First-principles data

[HSE06 (partly with r2SCAN force constants) + T-matrix and Boltzmann transport] 4H-SiC (space group P63mc), S on C's site, 4H polytype, hexagonal (h) C site, neutral, averaged over directions (remark: the same calculation in r2SCAN missed its lab check; from a small supercell, whose images affect the defect strongly): lattice heat conductivity for 1 × 10¹⁷ defects per cubic centimetre at 300 K = 471 W/m-K, lattice thermal conductivity (LTC) with 1 × 10^18 defects/cm^3 at T = 300 K = 464 W/m-K, κ_lat(300 K) at a defect concentration of 1×10¹⁹ cm⁻³ = 411 W/m-K, lattice thermal conductivity κ_L (300 K, 1e20 defects/cm³) = 259 W/m-K, lattice thermal conductivity at 300 K for a defect concentration of 1 × 10²¹ cm⁻³ = 119 W/m-K